Relaxed structures from a DFT study of these cases:
- N on Si's site with added H near the interface of nitrided SiO2 on Si(001)
- N on Si's site near the interface of nitrided SiO2 on Si(001)

They can include metastable forms and reference structures, such as a clean host or a free molecule. Learned potentials proposed many of the starting structures, and made any amorphous part.

A periodic cell (H5N10O79Si168, net moment 1 μB), relaxed in HSE06:
262
Lattice="12.1738 0 0 0 12.1738 0 0.1774 0.0424 29.7856" pbc="T T T"
O 0.748 5.752 0.206
O 4.875 9.819 0.215
Si 1.611 0.295 0.396
O 7.217 2.591 0.371
Si 10.699 11.733 0.36
Si 8.765 3.05 0.604
Si 4.027 5.37 0.626
Si 10.765 7.879 0.643
Si 6.366 10.358 0.648
Si 5.781 1.913 0.711
O 1.287 3.392 0.691
Si 8.493 6.985 0.78
Si 3.421 9.261 0.758
Si 0.072 6.339 1.619
Si 9.796 1.26 1.775
Si 1.411 2.197 1.799
Si 10.94 9.883 1.84
Si 8.621 4.962 1.949
Si 3.742 7.281 1.941
Si 7.34 8.637 1.95
Si 6.101 0.03 2.042
Si 4.866 3.655 1.968
Si 2.417 10.929 1.987
Si 11.643 1.838 3.148
Si 10.566 5.451 3.159
Si 1.827 6.746 3.197
Si 8.029 0.612 3.252
Si 3.079 2.963 3.3
Si 6.755 4.313 3.263
Si 5.541 7.925 3.302
Si 9.166 9.285 3.279
Si 0.594 10.303 3.277
Si 4.231 11.639 3.332
Si 9.869 7.353 4.509
Si 0.037 0.021 4.571
Si 7.412 2.459 4.598
Si 11.063 3.643 4.574
Si 2.417 4.858 4.554
Si 6.149 6.105 4.642
Si 1.244 8.517 4.636
Si 4.863 9.772 4.633
Si 3.703 1.24 4.728
Si 8.575 11.024 4.692
Si 4.265 5.494 5.916
Si 8.033 6.716 5.903
Si 1.839 0.624 5.992
Si 5.581 1.859 5.978
Si 9.255 3.047 5.972
Si 0.647 4.238 5.997
Si 11.617 7.959 6.001
Si 3.036 9.168 6.013
Si 6.717 10.377 5.965
Si 10.426 11.604 5.995
Si 6.145 0.022 7.327
Si 4.914 3.692 7.297
Si 8.611 4.895 7.289
Si 0.048 6.103 7.309
Si 3.684 7.314 7.304
Si 7.378 8.53 7.273
Si 9.878 1.223 7.39
Si 1.231 2.404 7.395
Si 11.05 9.818 7.389
Si 2.403 11.004 7.398
Si 7.994 0.612 8.649
Si 6.753 4.305 8.635
Si 5.54 7.919 8.628
Si 9.194 9.131 8.646
Si 3.085 3.086 8.658
Si 10.43 5.454 8.665
Si 1.852 6.766 8.667
Si 4.301 11.594 8.652
Si 11.708 1.616 8.869
Si 0.581 10.589 8.88
Si 3.582 1.211 9.981
Si 7.337 2.445 9.964
Si 11.048 3.604 10.009
Si 2.485 4.931 10.028
Si 6.153 6.122 10.021
Si 9.813 7.304 10.018
Si 1.249 8.61 10.044
Si 4.941 9.755 9.987
Si 8.695 10.987 9.99
N 0.068 12.168 10.003
Si 10.7 11.648 11.122
Si 1.615 0.52 11.156
Si 5.467 1.83 11.281
Si 9.177 3.088 11.313
Si 6.803 10.364 11.31
Si 0.664 4.285 11.375
Si 4.321 5.543 11.393
Si 7.984 6.721 11.384
Si 11.621 7.93 11.396
Si 3.11 9.133 11.382
Si 9.92 1.228 12.511
Si 1.266 2.378 12.611
Si 2.362 10.968 12.648
Si 6.091 12.179 12.601
Si 4.977 3.668 12.651
Si 8.591 4.875 12.726
Si 12.218 6.094 12.746
Si 7.359 8.561 12.717
Si 11.055 9.84 12.655
Si 3.716 7.359 12.81
Si 8.021 0.63 13.753
Si 3.159 3.011 13.935
Si 11.645 1.819 14.005
Si 9.202 9.227 14.01
Si 4.236 11.571 13.955
Si 6.773 4.245 14.074
Si 10.414 5.429 14.111
Si 1.831 6.732 14.125
Si 5.579 7.981 14.162
Si 0.623 10.352 14.156
Si 8.553 11.134 15.25
Si 3.758 1.221 15.326
Si 7.461 2.339 15.264
Si 2.522 4.815 15.305
Si 9.8 7.334 15.324
Si 12.197 0.053 15.484
Si 11.05 3.568 15.456
Si 6.174 6.048 15.458
Si 4.938 9.889 15.485
Si 1.181 8.525 15.57
Si 5.789 1.273 16.515
Si 9.377 2.405 16.632
Si 6.632 11.214 16.615
Si 1.874 0.913 16.699
Si 0.889 3.859 16.668
Si 4.17 5.815 16.671
Si 7.935 6.997 16.677
Si 10.128 12.179 16.652
Si 3.188 8.892 16.774
Si 11.375 8.097 16.855
H 10.801 9.472 16.907
O 3.703 7.353 16.964
O 7.214 8.487 16.98
O 1.4 2.398 17.236
H 5.64 1.859 17.874
O 0.73 4.879 17.925
O 2.331 12.146 17.965
O 9.021 3.208 18.062
O 4.221 5.168 18.17
N 9.973 11.353 18.203
N 7.196 10.813 18.284
N 3.016 9.49 18.418
O 0.423 10.472 18.374
Si 7.037 9.114 18.48
Si 1.964 10.801 18.796
Si 8.418 6.696 18.98
O 5.573 8.768 19.028
Si 8.477 11.676 19.041
O 8.198 1.101 19.246
Si 11.188 7.476 19.212
Si 11.197 10.582 19.181
O 8.135 8.289 19.362
Si 8.384 2.703 19.468
Si 0.84 5.228 19.497
O 7.165 5.843 19.519
N 9.952 6.215 19.645
Si 4.071 8.746 19.591
Si 3.811 5.594 19.686
O 0.427 6.795 19.675
O 6.912 3.296 19.85
O 3.723 7.195 19.898
O 2.342 4.991 20.037
N 10.959 9.023 20.03
O 11.882 4.352 20.251
O 1.991 11.057 20.39
O 11.333 11.705 20.362
Si 6.552 4.738 20.514
O 4.953 4.93 20.626
O 8.754 11.156 20.556
Si 10.369 4.804 20.675
N 9.387 3.311 20.765
O 4.022 9.604 20.97
Si 10.071 11.683 21.378
Si 2.906 10.576 21.634
Si 10.712 9.031 21.768
O 7.317 4.995 21.922
O 9.806 0.908 22.036
O 10.506 5.33 22.222
O 9.405 8.21 22.239
Si 9.296 2.406 22.28
O 3.476 11.921 22.319
O 10.453 10.514 22.395
O 12.008 8.499 22.582
O 2.127 9.72 22.748
O 7.843 2.228 23.02
O 5.833 0.508 23.088
O 10.376 3.003 23.307
Si 7.037 5.642 23.378
Si 10.984 4.478 23.521
O 5.44 5.535 23.465
O 7.438 7.202 23.541
Si 4.303 0.302 23.578
O 0.416 4.431 23.636
Si 0.912 9.128 23.613
Si 8.732 8.172 23.722
Si 6.98 1.229 23.982
O 2.89 5.259 24.022
O 3.837 1.747 24.18
O 8.366 9.644 24.325
O 7.776 4.769 24.528
O 7.907 0.073 24.576
Si 4.372 5.434 24.641
H 9.668 7.545 24.649
O 1.373 7.931 24.594
O 0.35 10.297 24.566
Si 1.569 4.655 24.735
O 4.171 11.382 24.765
O 10.346 5.023 24.897
O 10.265 11.431 25.104
O 6.177 1.96 25.226
Si 8.709 10.993 25.173
Si 4.62 2.456 25.443
O 4.658 4.076 25.476
O 4.542 6.783 25.515
O 1.89 3.322 25.58
Si 8.954 4.638 25.64
Si 11.641 10.913 25.756
O 1.096 5.676 25.87
O 5.353 9.388 25.943
Si 0.868 7.243 25.968
Si 4.358 10.658 26.18
O 9.042 3.156 26.286
O 11.473 7.42 26.266
Si 5.252 7.857 26.498
O 0.314 12.052 26.517
O 8.344 10.784 26.734
O 8.689 5.662 26.837
O 2.98 10.017 26.757
N 3.78 2.065 26.922
O 6.72 7.363 26.878
O 11.252 9.861 26.913
Si 2.291 2.945 27.104
O 1.664 7.818 27.235
O 9.199 8.194 27.286
O 4.841 11.766 27.277
Si 10.796 8.394 27.355
O 10.796 1.524 27.515
Si 8.141 7.001 27.523
Si 9.386 2.285 27.619
O 1.157 2.014 27.733
Si 12.232 0.854 27.785
H 7.266 1.357 27.812
O 4.259 7.932 27.776
Si 2.851 8.742 27.757
N 8.23 1.061 27.886
Si 4.207 0.868 28.078
O 2.329 4.237 28.106
Si 8.438 11.561 28.153
O 11.317 8.093 28.84
O 9.518 3.322 28.875
O 9.863 11.349 28.922
O 2.947 0.443 29.006
O 5.339 1.497 29.049
O 7.975 6.757 29.098
O 7.306 10.86 29.074
H 5.109 5.631 29.254
O 2.567 9.169 29.274
N 0.209 0.124 29.371
Si 2.087 4.685 29.664

A periodic cell (H6N10O79Si168, charge -2), relaxed in r2SCAN:
263
Lattice="12.1738 0 0 0 12.1738 0 0.1774 0.0424 29.7856" pbc="T T T"
O 0.724 5.773 0.14
O 4.841 9.868 0.16
O 7.194 2.581 0.299
Si 10.678 11.726 0.349
Si 1.598 0.297 0.389
Si 8.739 3.046 0.57
O 1.27 3.406 0.64
Si 4.011 5.391 0.572
Si 10.737 7.89 0.621
Si 6.339 10.374 0.627
Si 5.759 1.914 0.685
Si 3.401 9.297 0.734
Si 8.452 7.01 0.756
Si 0.049 6.346 1.573
Si 9.769 1.262 1.749
Si 1.391 2.216 1.766
Si 10.921 9.886 1.83
Si 4.826 3.663 1.915
Si 8.58 4.964 1.888
Si 3.737 7.311 1.883
Si 7.306 8.657 1.939
Si 6.078 0.04 2.025
Si 2.4 10.946 1.986
Si 11.624 1.843 3.117
Si 10.532 5.434 3.087
Si 1.82 6.789 3.131
Si 8.004 0.621 3.237
Si 6.707 4.328 3.204
Si 3.054 2.974 3.274
Si 5.505 7.948 3.293
Si 9.137 9.297 3.266
Si 0.574 10.319 3.269
Si 4.213 11.653 3.332
Si 9.829 7.32 4.439
Si 7.348 2.486 4.544
Si 11.036 3.656 4.532
Si 2.418 4.914 4.478
Si 12.19 0.038 4.561
Si 6.118 6.109 4.608
Si 1.233 8.529 4.614
Si 4.824 9.786 4.647
Si 3.664 1.25 4.728
Si 8.553 11.038 4.691
Si 9.18 3.084 5.893
Si 0.657 4.314 5.897
Si 4.249 5.498 5.899
Si 8 6.721 5.868
Si 11.569 7.916 5.904
Si 1.803 0.627 6.012
Si 5.552 1.866 5.971
Si 2.991 9.205 6.047
Si 6.69 10.394 5.971
Si 10.412 11.616 5.988
Si 6.107 0.033 7.347
Si 9.782 1.288 7.291
Si 1.275 2.534 7.276
Si 4.904 3.697 7.302
Si 8.596 4.92 7.269
Si 12.211 6.12 7.276
Si 3.662 7.313 7.291
Si 7.338 8.523 7.257
Si 10.984 9.725 7.276
Si 2.303 11.011 7.481
Si 11.589 2.049 8.581
Si 6.758 4.315 8.632
Si 5.512 7.912 8.626
Si 9.137 9.162 8.618
Si 7.974 0.632 8.654
Si 3.106 3.035 8.68
Si 10.395 5.577 8.652
Si 1.872 6.667 8.661
Si 4.257 11.607 8.685
Si 0.428 10.287 8.876
H 12.024 0.931 9.45
Si 7.403 2.482 9.977
Si 11.049 3.799 10.003
Si 2.523 4.875 10.033
Si 6.155 6.125 10.024
Si 9.786 7.38 10.021
Si 4.872 9.732 9.989
Si 8.548 10.958 10.001
N 11.759 11.168 9.994
Si 3.657 1.222 10.082
Si 1.273 8.448 10.053
Si 10.571 11.357 11.134
Si 1.738 0.584 11.249
Si 5.559 1.855 11.283
Si 9.258 3.071 11.305
Si 6.711 10.326 11.319
Si 0.721 4.254 11.405
Si 4.34 5.536 11.409
Si 7.992 6.711 11.391
Si 11.618 7.894 11.429
Si 3.071 9.135 11.405
Si 10.027 1.152 12.437
Si 6.126 12.182 12.619
Si 1.41 2.384 12.681
Si 5.015 3.668 12.678
Si 8.63 4.851 12.724
Si 7.358 8.542 12.74
Si 2.438 11.018 12.689
Si 12.245 6.062 12.761
Si 3.726 7.363 12.822
Si 11.019 9.739 12.784
Si 8.107 0.605 13.723
Si 11.717 1.8 13.982
Si 3.216 3.073 14.027
Si 4.292 11.553 14.008
Si 6.816 4.234 14.085
Si 10.447 5.391 14.125
Si 1.853 6.729 14.148
Si 9.185 9.146 14.104
Si 5.59 7.962 14.193
Si 0.664 10.357 14.165
Si 7.507 2.307 15.247
Si 8.578 11.118 15.271
Si 3.799 1.229 15.361
Si 2.564 4.854 15.384
Si 9.809 7.255 15.384
Si 12.234 0.049 15.5
Si 11.09 3.53 15.456
Si 6.192 6.018 15.487
Si 4.994 9.887 15.53
Si 1.227 8.533 15.587
Si 5.835 1.277 16.54
Si 9.408 2.393 16.635
Si 1.907 0.919 16.72
Si 0.911 3.859 16.695
Si 4.203 5.832 16.73
Si 7.946 6.948 16.722
Si 6.664 11.217 16.651
Si 10.16 12.169 16.664
Si 3.235 8.897 16.8
Si 11.412 8.068 16.866
O 7.258 8.462 17.019
H 10.815 9.431 16.952
O 3.783 7.378 17.072
O 1.433 2.403 17.284
H 5.732 1.885 17.896
O 0.719 4.86 17.978
O 2.358 12.16 18.009
O 9.031 3.201 18.076
O 4.274 5.172 18.235
N 9.998 11.351 18.236
N 7.224 10.803 18.332
O 0.448 10.472 18.385
Si 7.072 9.102 18.509
N 3.048 9.497 18.454
Si 1.988 10.802 18.809
Si 8.433 6.688 19.014
O 5.612 8.743 19.076
Si 8.505 11.664 19.074
Si 11.221 7.467 19.218
Si 11.226 10.582 19.196
O 8.22 1.09 19.302
O 8.176 8.287 19.404
Si 8.401 2.696 19.48
Si 0.86 5.22 19.54
O 7.17 5.866 19.594
Si 4.102 8.743 19.615
Si 3.835 5.596 19.737
N 9.974 6.205 19.673
O 0.453 6.79 19.727
O 6.929 3.295 19.873
O 3.741 7.198 19.969
N 10.994 9.018 20.046
O 2.364 4.984 20.082
O 11.909 4.354 20.331
O 1.981 11.038 20.414
O 11.363 11.7 20.393
Si 6.563 4.728 20.549
O 8.781 11.143 20.598
Si 10.38 4.805 20.699
O 4.964 4.918 20.694
N 9.409 3.299 20.783
O 4.057 9.618 20.994
Si 10.101 11.67 21.41
Si 2.92 10.575 21.64
Si 10.744 9.014 21.773
O 7.336 4.955 21.964
O 9.834 0.892 22.089
O 9.431 8.192 22.236
Si 9.312 2.397 22.292
O 10.47 5.343 22.254
O 3.469 11.943 22.307
O 10.492 10.494 22.424
O 12.035 8.466 22.595
O 2.159 9.715 22.77
O 7.849 2.229 23.024
O 5.837 0.513 23.082
O 10.372 3.006 23.339
Si 7.046 5.636 23.397
Si 10.972 4.488 23.539
O 5.445 5.552 23.483
O 7.453 7.198 23.546
Si 4.301 0.32 23.56
O 0.407 4.444 23.621
Si 0.938 9.113 23.617
Si 8.756 8.161 23.716
Si 6.984 1.23 23.982
O 2.888 5.243 24.001
O 3.843 1.772 24.158
O 8.388 9.64 24.307
O 7.906 0.066 24.572
O 7.769 4.768 24.56
Si 4.36 5.437 24.641
H 9.685 7.535 24.65
O 1.415 7.922 24.603
O 0.36 10.283 24.562
Si 1.564 4.647 24.719
O 4.155 11.398 24.745
O 10.354 5.03 24.928
O 10.277 11.448 25.09
O 6.178 1.963 25.228
Si 8.723 10.989 25.16
Si 4.618 2.46 25.44
O 4.652 4.083 25.485
O 4.486 6.792 25.515
O 1.875 3.302 25.551
Si 8.957 4.63 25.659
Si 11.651 10.915 25.744
O 1.1 5.661 25.865
O 5.347 9.389 25.9
Si 0.883 7.232 25.968
O 11.485 7.426 26.24
Si 4.345 10.655 26.151
O 9.036 3.131 26.261
Si 5.242 7.863 26.474
O 0.34 12.048 26.499
O 2.962 10.004 26.71
O 8.35 10.758 26.713
O 6.718 7.346 26.796
N 3.762 2.049 26.901
O 8.693 5.641 26.872
O 11.247 9.867 26.897
Si 2.276 2.938 27.084
O 1.676 7.79 27.244
O 9.192 8.19 27.229
Si 10.789 8.395 27.328
O 4.834 11.75 27.256
O 10.779 1.483 27.472
Si 8.126 7.008 27.495
Si 9.375 2.257 27.596
O 1.131 2.025 27.722
Si 2.847 8.75 27.746
Si 12.226 0.842 27.774
H 7.248 1.344 27.846
O 4.275 7.964 27.773
N 8.214 1.039 27.857
Si 4.191 0.85 28.059
O 2.321 4.248 28.059
Si 8.428 11.541 28.134
O 9.515 3.305 28.839
O 11.3 8.09 28.811
O 9.856 11.323 28.895
O 2.921 0.425 28.97
O 5.332 1.477 29.015
O 7.282 10.848 29.038
O 7.912 6.822 29.068
H 5.087 5.62 29.186
O 2.541 9.211 29.245
N 0.194 0.114 29.353
Si 2.072 4.706 29.621

A periodic cell (H6N10O79Si168), relaxed in r2SCAN:
263
Lattice="12.1738 0 0 0 12.1738 0 0.1774 0.0424 29.7856" pbc="T T T"
O 0.718 5.756 0.161
O 4.825 9.808 0.18
O 7.179 2.574 0.323
Si 10.664 11.709 0.336
Si 1.582 0.275 0.375
Si 8.728 3.032 0.564
O 1.252 3.389 0.643
Si 3.996 5.37 0.574
Si 10.73 7.86 0.608
Si 6.321 10.341 0.613
Si 5.742 1.901 0.679
Si 8.446 6.976 0.744
Si 3.376 9.25 0.74
Si 0.037 6.322 1.585
Si 9.756 1.244 1.739
Si 1.374 2.193 1.757
Si 10.903 9.86 1.812
Si 4.815 3.649 1.918
Si 8.576 4.942 1.902
Si 3.703 7.263 1.915
Si 7.289 8.619 1.919
Si 6.055 0.015 2.002
Si 2.378 10.916 1.972
Si 11.606 1.824 3.111
Si 10.526 5.414 3.11
Si 7.978 0.602 3.209
Si 6.698 4.307 3.21
Si 1.79 6.72 3.178
Si 9.119 9.258 3.241
Si 3.036 2.958 3.262
Si 5.494 7.913 3.287
Si 0.554 10.282 3.254
Si 4.196 11.625 3.308
Si 7.337 2.454 4.539
Si 11.026 3.624 4.549
Si 2.372 4.83 4.55
Si 9.813 7.306 4.45
Si 12.163 12.179 4.537
Si 6.102 6.084 4.617
Si 1.206 8.496 4.615
Si 4.809 9.762 4.623
Si 8.509 11.003 4.637
Si 3.66 1.234 4.688
Si 9.17 3.055 5.894
Si 4.222 5.483 5.907
Si 7.99 6.692 5.876
Si 11.559 7.879 5.928
Si 6.669 10.367 5.947
Si 10.356 11.575 5.927
Si 1.801 0.612 5.952
Si 5.526 1.857 5.95
Si 0.608 4.191 6.009
Si 2.98 9.171 6.019
Si 7.322 8.505 7.244
Si 6.066 0.013 7.302
Si 9.736 1.216 7.264
Si 4.873 3.682 7.292
Si 8.584 4.879 7.272
Si 12.194 6.076 7.301
Si 3.641 7.311 7.294
Si 10.941 9.722 7.258
Si 1.184 2.333 7.417
Si 2.317 11.023 7.405
Si 7.921 0.595 8.616
Si 6.731 4.298 8.627
Si 5.498 7.912 8.62
Si 9.138 9.081 8.612
Si 3.053 3.081 8.678
Si 10.426 5.387 8.665
Si 1.81 6.8 8.669
Si 0.36 10.589 8.745
Si 4.238 11.605 8.666
Si 11.533 1.467 8.75
N 11.616 11.97 9.516
Si 3.773 1.292 10.027
Si 7.412 2.466 9.957
Si 11.094 3.513 10.008
Si 2.485 4.961 10.029
Si 6.147 6.124 10.016
Si 9.804 7.267 10.003
Si 1.182 8.682 10.033
Si 4.884 9.751 9.98
Si 8.55 10.928 9.95
H 0.952 0.395 10.711
Si 10.56 11.618 10.962
Si 5.61 1.885 11.319
Si 9.226 3.099 11.322
Si 6.728 10.343 11.317
Si 0.704 4.265 11.387
Si 4.33 5.558 11.403
Si 7.982 6.719 11.384
Si 11.604 7.922 11.391
Si 3.072 9.166 11.386
Si 2.116 0.709 11.552
Si 9.988 1.22 12.473
Si 6.155 0.02 12.628
Si 11.083 9.878 12.601
Si 5.03 3.707 12.684
Si 8.626 4.889 12.731
Si 12.241 6.094 12.741
Si 7.375 8.568 12.725
Si 1.416 2.524 12.805
Si 3.727 7.387 12.809
Si 2.53 10.959 12.809
Si 8.103 0.627 13.761
Si 11.706 1.824 14.009
Si 9.241 9.256 13.995
Si 3.278 3.117 14.087
Si 6.825 4.267 14.099
Si 10.446 5.443 14.118
Si 1.856 6.751 14.132
Si 4.37 11.58 14.073
Si 5.603 7.994 14.184
Si 0.653 10.385 14.155
Si 7.512 2.343 15.268
Si 9.837 7.357 15.319
Si 8.601 11.141 15.28
Si 3.83 1.254 15.405
Si 2.569 4.897 15.396
Si 12.239 0.069 15.511
Si 11.08 3.577 15.463
Si 6.21 6.06 15.486
Si 1.216 8.553 15.576
Si 5.028 9.896 15.563
Si 5.865 1.295 16.577
Si 1.917 0.936 16.733
Si 9.415 2.422 16.654
Si 0.913 3.887 16.697
Si 4.219 5.865 16.731
Si 7.98 7.013 16.688
Si 6.69 11.228 16.673
Si 10.17 12.193 16.684
Si 3.231 8.93 16.801
Si 11.413 8.1 16.867
H 10.827 9.467 16.934
O 3.77 7.405 17.038
O 7.26 8.501 17.013
O 1.432 2.424 17.262
H 5.764 1.905 17.93
O 0.72 4.885 17.97
O 2.356 12.178 18.014
O 9.037 3.223 18.083
O 4.276 5.198 18.223
N 10.005 11.367 18.238
N 7.235 10.815 18.34
N 3.043 9.518 18.447
O 0.446 10.492 18.381
Si 7.071 9.115 18.519
Si 1.982 10.819 18.821
Si 8.45 6.694 18.994
O 5.603 8.76 19.059
Si 8.513 11.681 19.088
Si 11.222 7.481 19.228
Si 11.23 10.595 19.209
O 8.227 1.105 19.287
O 8.171 8.285 19.398
Si 8.404 2.71 19.491
Si 0.862 5.236 19.541
O 7.182 5.845 19.515
Si 4.097 8.763 19.618
Si 3.837 5.615 19.733
N 9.982 6.215 19.663
O 0.46 6.809 19.714
O 6.928 3.299 19.871
O 3.731 7.217 19.949
N 10.991 9.03 20.045
O 2.369 4.994 20.067
O 11.911 4.365 20.317
O 1.977 11.049 20.419
O 11.365 11.714 20.4
Si 6.573 4.747 20.526
O 8.789 11.154 20.602
Si 10.384 4.811 20.703
O 4.977 4.948 20.674
N 9.411 3.309 20.786
O 4.053 9.636 20.99
Si 10.107 11.681 21.425
Si 2.914 10.584 21.652
Si 10.736 9.018 21.781
O 7.354 5.008 21.926
O 9.83 0.904 22.091
O 9.416 8.201 22.23
Si 9.305 2.407 22.302
O 10.48 5.353 22.251
O 3.463 11.949 22.315
O 10.496 10.499 22.429
O 12.029 8.46 22.587
O 2.149 9.713 22.765
O 7.836 2.238 23.018
O 5.834 0.507 23.093
O 10.366 3.017 23.341
Si 7.048 5.64 23.382
Si 10.979 4.494 23.538
O 5.451 5.511 23.471
O 7.433 7.206 23.546
Si 4.296 0.321 23.572
O 0.414 4.441 23.608
Si 0.934 9.099 23.616
Si 8.736 8.169 23.713
Si 6.98 1.235 23.985
O 2.892 5.229 23.999
O 3.842 1.776 24.162
O 8.367 9.649 24.295
O 7.79 4.764 24.527
O 7.918 0.083 24.573
Si 4.366 5.425 24.635
H 9.669 7.544 24.645
O 1.416 7.9 24.587
O 0.352 10.256 24.575
Si 1.565 4.637 24.713
O 4.141 11.399 24.755
O 10.365 5.032 24.93
O 10.271 11.427 25.097
O 6.176 1.964 25.236
Si 8.712 10.989 25.155
Si 4.615 2.46 25.445
O 1.863 3.29 25.548
O 4.649 4.083 25.502
O 4.502 6.791 25.489
Si 8.962 4.625 25.643
Si 11.645 10.895 25.752
O 1.093 5.648 25.86
O 5.34 9.387 25.904
Si 0.876 7.219 25.953
O 11.478 7.425 26.222
Si 4.337 10.649 26.157
O 9.033 3.124 26.252
Si 5.239 7.856 26.466
O 0.331 12.039 26.498
O 2.957 10 26.728
O 8.33 10.751 26.708
O 6.713 7.346 26.806
N 3.75 2.042 26.902
O 8.685 5.632 26.855
O 11.244 9.86 26.922
Si 2.263 2.927 27.078
O 1.664 7.78 27.233
O 9.189 8.179 27.249
Si 10.789 8.379 27.325
O 4.831 11.743 27.265
O 10.766 1.475 27.485
Si 8.122 6.992 27.49
Si 9.361 2.25 27.587
O 1.125 2.012 27.731
Si 2.839 8.729 27.739
Si 12.215 0.834 27.766
H 7.231 1.333 27.787
O 4.265 7.94 27.762
N 8.196 1.034 27.855
Si 4.178 0.842 28.054
O 2.304 4.237 28.06
Si 8.404 11.533 28.125
O 9.493 3.299 28.837
O 11.306 8.05 28.808
O 9.826 11.314 28.9
O 2.914 0.406 28.976
O 5.311 1.48 29.017
O 7.259 10.83 29.031
O 7.913 6.773 29.064
H 5.085 5.63 29.205
N 0.179 0.097 29.349
O 2.527 9.159 29.252
Si 2.058 4.685 29.618
